## Sr5Co2Fe2O11 (space group I4/mmm)
r2SCAN+U results
calculated least direct gap: 1.47 eV

## monoclinic AgNiF5 (space group No. 15)
r2SCAN+U results
formation energy: -1.7 eV per atom

## pyrite-type MnS2
DFT-r2SCAN results
net magnetic moment: 0.0 μB per atom

## Zn2GaB3S8 (space group P-4)
DFT-HSE06 results
calculated band gap: 3.8 eV

## tetragonal FeCo2Be (space group No. 123)
DFT-r2SCAN results
density: 7.54 g/cm³
energy above competing phases: 33 meV/atom
cohesive energy: 4.65 eV/atom
states at Fermi level: 0.32 per eV per atom

## Heusler Pd2ZrAl (space group Fm-3m)
DFT-r2SCAN results
density: 8.27 g/cm³
energy above competing phases: 17 meV/atom
states at Fermi level: 0.65 per eV per atom

## orthorhombic CsCuHfS3 (space group No. 63)
DFT-PBE results
density: 5.38 g/cm³
energy above competing phases: -61 meV/atom
cohesive energy: 4.59 eV/atom

## PbVO4 (space group I41/a)
r2SCAN+U results
volume: 13 Å³ per atom

## monoclinic TiVO4 (space group No. 7)
r2SCAN+U results
formation energy: -2.9 eV per atom

## rhombohedral LaNiO3
DFT-r2SCAN results
formation energy: -2.5 eV per atom

## trigonal Na2ZnAc2S5 (space group No. 156)
r2SCAN+rVV10 results
energy above competing phases: 94 meV/atom

## monoclinic BiSc2Se3Br3 (space group No. 11)
r2SCAN+D4 results
net magnetic moment: 0.0 μB per atom

## orthorhombic FeTa2VO8 (space group No. 44)
r2SCAN+U results
formation energy: -2.8 eV per atom

## monoclinic Rb3HgF5 (space group No. 15)
r2SCAN+rVV10 results
calculated band gap: 2.4 eV

## monoclinic U3O8 (space group No. 12)
r2SCAN+U results
bulk modulus: 97 GPa

## orthorhombic Y3Ni2Ge3Si (space group No. 43)
DFT-r2SCAN results
volume: 19 Å³ per atom